First-principles data

the aqueous cleavage of the Si-N bond of Si(NH2)2(OH)-NHSiH3 (a cluster model of silicon nitride) by HF, 2 further explicit waters, etchant at 1 mol/L, associative path by r2SCAN-D4/SMD//B3LYP-D4 (remark: this method missed its lab check) -> G(reactant complex) − G(separated reactants) at 25 °C -13.7 kJ/mol, Gibbs energy of activation Δ‡G for TS1 measured from the isolated reactants (formation of the Si-O bond, 25 °C) 9.2 kJ/mol, ΔG of the first intermediate (adduct) vs. separated reactants at 25 °C -9.3 kJ/mol, Gibbs free energy of the second intermediate (adduct) relative to the separated reactants at 25 °C -20.7 kJ/mol, G$_{rel}$ of the 3rd intermediate (adduct, T = 25 °C, zero at isolated reactants) -46.9 kJ/mol, ΔG(TS4) vs. separated reactants (Si-F formation, 25 °C) -7.2 kJ/mol